* Na$_{5}$AgF$_{6}$ [P2/m], +1.6% uniaxial strain parallel to [100]: GGA-PBE longest distance from Ag to its first shell of neighbours 2.509 Å, mean transverse strain -0.457 %
* Pd$_{3}$IrPt$_{2}$Ge$_{3}$ [Pm]: PBEsol+SOC density of states within about 0.2 eV of the Fermi level 0.316 states/eV per atom
* In$_{2}$SeS [Pmn2$_{1}$]: GGA-PBE mean electron mass 0.33 electron masses
* Ba$_{3}$Fe$_{2}$TeO$_{9}$ [P6$_{3}$mc]: r²SCAN largest spin moment on one atom 3.970 μB
* SiO2 [C2/c], -1.6% biaxial strain in the (010) plane: GGA-PBE (remark: doubtful) hole mass (harmonic mean over directions) 2.938 m_e
* Ge$_{6}$S$_{3}$SeTe$_{2}$ [C2/m]: DFT-LDA volume 21.1 Å³ per atom
* Cs$_{4}$CdAsP [R3m]: r2SCAN+D3(BJ) mean electron mass 0.30 electron masses
* Ta$_{3}$SbO$_{10}$ [Pmm2], +1.2% uniaxial strain parallel to [001]: PET-OMAD-S (machine-learned potential) volume 13.9 Å³ per atom
* Pb$_{2}$Sn$_{4}$S$_{3}$Se$_{3}$ [P2/m], (001) plane strained biaxially by +1.6%: r²SCAN calculated band gap 0.00 eV
* wurtzite AlN [P63mc]: PW91 mean electron mass 0.30 electron masses
* Mg$_{4}$CI$_{4}$ [I4/mmm]: GGA-PBEsol energy of formation -0.41 eV per atom
* Ba$_{2}$ZrPbO$_{6}$ [Fm-3m], (001) plane strained biaxially by -1%: HSE06@PBE calculated band gap 3.77 eV
* Li$_{2}$HfO$_{3}$ [C2/m]: GGA-PBEsol energy relative to the C2/c order 28.32 meV/atom
* In$_{2}$AlAs$_{2}$Sb [P3m1], at a pressure of 2 GPa: B3LYP (remark: doubtful: the run may have ended in a false, metastable or unconverged electronic or spin state) calculated smallest direct gap 0.274 eV
* rutile TiO$_{2}$, -0.75% uniaxial strain parallel to [001]: HSE (remark: doubtful: it includes the strain energy of another functional's geometry) energy relative to the unstrained cell 1.167 meV/atom
* TiNbGe2Si2 [C2], +1.6% biaxial strain in the (100) plane: PET-MAD-S 1.6 (machine-learned potential) volume 15.5 Å³ per atom
* HfZrO$_{4}$ [P2$_{1}$/c], (001) plane strained biaxially by +3%: GGA-PBEsol lattice constant a 5.990 Å, lattice constant b 4.984 Å, lattice constant c 5.717 Å, density 7.086 g/cm³, mean distance to the nearest neighbour 2.087 Å, shortest distance from Zr to its first shell of neighbours 2.091 Å
* Fe3Ag3Ga2 [Pmmm]: MACE-MPA-0 (machine-learned potential) lowest optical phonon at the zone centre (negative if imaginary) 68.13 cm⁻¹
* YAlN2 [R-3m]: GGA-PBEsol bulk modulus 196 GPa
* Ca$_{3}$PI$_{3}$ [Pm-3m]: PBEsol+D3(BJ) (remark: doubtful) mean electronic relative permittivity 5.936, long-wavelength refractive index (mean over directions) 2.437
* CdHgSTe [P2]: GGA-PBE mean electron mass 0.18 electron masses
* Hf$_{2}$Zr$_{2}$TiN$_{5}$ [Immm], (010) plane strained biaxially by -2%: GGA-PBEsol lattice constant a 3.098 Å, lattice constant b 4.514 Å, lattice constant c 15.50 Å, density 10.07 g/cm³, mean distance to the nearest neighbour 2.173 Å, shortest distance from Ti to its first shell of neighbours 2.148 Å
* cementite (Fe$_{3}$C) [Pnma], -1% uniaxial strain parallel to [001]: DFT-LDA density of states within about 0.4 eV of the Fermi level 0.802 states/eV per atom, spin polarisation near the Fermi level -27.36 %, largest spin moment on one atom 2.087 μB
* CuPF$_{4}$ [R-3m]: DFT-LDA (remark: doubtful) hole mass (harmonic mean over directions) 2.184 m_e
* Al2PAs [P-4m2], +2.4% biaxial strain in the (001) plane: GGA-PBE energy relative to the unstrained cell 8.850 meV/atom, mean in-plane stress, positive in tension 2.614 GPa
* Au$_{5}$PdSn$_{2}$ [Pmm2]: DFT-LDA volume 17.8 Å³ per atom
* zinc blende SiGe [F-43m]: GGA-PBEsol calculated smallest direct gap 1.613 eV
* BaPbO2 [P4/mmm]: r²SCAN bulk modulus 88 GPa
* Sr$_{2}$PbGeO$_{6}$ [Fm-3m]: r²SCAN energy of formation -2.17 eV per atom
* RbCuTiN$_{2}$ [P-4m2]: PET-OMat-S+D3(BJ) (machine-learned potential) volume 16.4 Å³ per atom
* Co2AlSb [Pmn21]: r2SCAN+rVV10 density of states within about 0.2 eV of the Fermi level 0.684 states/eV per atom
* NiAs-type SnCu [P63/mmc]: DFT-LDA calculated band gap 0.00 eV